GGA-PBEsol run on RbPbAs (P63mc), neutral Rb vacancy, 24-atom cell, from the pure elements finished: formation energy E_f = 1.77 eV
HSE run on SrYZn2Ga2 (P-3m1) finished: density of states within about 0.4 eV of the Fermi energy = 0.310 states/eV per atom
r²SCAN run on FeZnSn2O6 (R3), neutral Fe vacancy, 40-atom cell finished: density of states within about 0.4 eV of the Fermi energy = 0.130 states/eV per atom, spin polarization near the Fermi level = -98.38 %, net spin magnetisation per cell = 14 μB, highest spin moment of any atom = 3.875 μB
vdW-DF3-opt2 run on ZnCdGa (P4/nmm) finished: density of states within about 0.4 eV of the Fermi energy = 0.351 states/eV per atom
HSE run on RbCuO₂ (Cmcm), (100) surface plane, 7.3 Å film finished: conduction band minimum below the vacuum level = 2.49 eV
r²SCAN run on Mn₂CoGa (F-43m), Ti substituting for Co (TiCo), 25% Ti (remark: doubtful) finished: density of states within about 0.4 eV of the Fermi energy = 0.638 states/eV per atom, spin polarization near the Fermi level = -32.96 %, net spin magnetisation per cell = 28.44 μB, highest spin moment of any atom = 3.622 μB
GGA-PBEsol run on BaGaAlTe4, (100) film, about 8 Å thick (on the ordered crystal's own axes) finished: cell parameter a = 6.662 Å, length of lattice vector b = 8.421 Å, average nearest-neighbor distance = 2.752 Å, thickness excluding van der Waals radii = 7.178 Å
r²SCAN run on SrAg2Al2 (P4/nmm), (110) surface, 8.8 Å film finished: vacuum work function = 3.73 eV
PBEsol+U run on Mg₃NiO₄ (Cmmm) finished: cell volume per atom = 9.1 A^3/atom
SevenNet-l3i5 (machine-learned potential) run on PdAu2Zn2 (R-3m), neutral Pd vacancy, 35-atom cell, from the pure elements finished: formation energy E_f = 1.01 eV
r²SCAN run on NbP₄ (C2/c) finished: density of states within about 0.4 eV of the Fermi energy = 0.398 states/eV per atom
r²SCAN run on TiNbRu₂ (P4/mmm) finished: cell volume per atom = 15.1 A^3/atom
GGA-PBEsol run on Ba₂CuBiO₆ (I4/mmm), Zn substituting for Cu (ZnCu), 1 in 4 finished: cell parameter a = 5.792 Å, c-axis lattice parameter = 8.219 Å, average nearest-neighbor distance at the 6-coordinate dopant site = 2.028 Å, volumetric strain based on volume per atom = 0.433 %
CAM-B3LYP run on ordered BaGeAs₀.₅P₁.₅ (C2) finished: calculated VBM–CBM gap = 3.45 eV
HISS run on BSe (R3m), nanosheet, 2 layers (remark: doubtful) finished: electron effective mass m* = 0.29 m_0
BLYP run on GeBi₂Se₄ (R-3m), neutral Se-on-Bi antisite defect (SeBi), under +0.8% of biaxial strain in the (0001) plane (on the ordered crystal's own axes), 28-atom cell, from the pure elements (remark: doubtful: it includes the strain energy of another functional's geometry) finished: formation energy E_f = -0.76 eV
PET-MAD-S 1.6 (machine-learned potential) run on Pd₂AuCuSn₄ (P-3m1) finished: K_0 = 90 GPa
r²SCAN run on NaAlP₂Se₆, As substituting for P (AsP) in a sheet, 12.5% As finished: conduction band minimum below the vacuum level = 4.03 eV
HISS run on NaBi₃O₄Br₂ (Amm2) finished: calculated direct gap E_g,dir = 4.296 eV
optB88-vdW run on Pd₄SiP (I4₁/amd), (110) surface plane, 8.0 Å film (remark: doubtful: it includes the strain energy of another functional's geometry) finished: E_surf = 1.18 J/m2
HSE run on ordered W₀.₇₅Mo₀.₂₅Se₀.₇₅Te₁.₂₅ (Cm), P substituting for Se (PSe) (site 3 of 3), 1 in 6 finished: calculated largest energy gap near the Fermi level = 0.411 eV, calculated E_LUMO − E_HOMO = 0.000 eV
r²SCAN run on NaSc2NbN4 (Fmm2) (remark: doubtful) finished: harmonic mean of the directional hole effective masses = 1.742 m_0
r2SCAN+SOC run on VIr6Rh (P4/mmm), Ta substituting for V, 1 in 4 (remark: doubtful: it includes the strain energy of another functional's geometry) finished: substitutional energy = -0.46 eV
PET-OMat-S (machine-learned potential) run on Ti₂Ni₃Si₄ (P-3m1) finished: G_VRH = 47.81 GPa, E_VRH = 128.9 GPa, second-order elastic constant C11 = 213.0 GPa, second-order elastic constant C12 = 88.45 GPa, second-order elastic constant C13 = 116.5 GPa, second-order elastic constant C33 = 203.8 GPa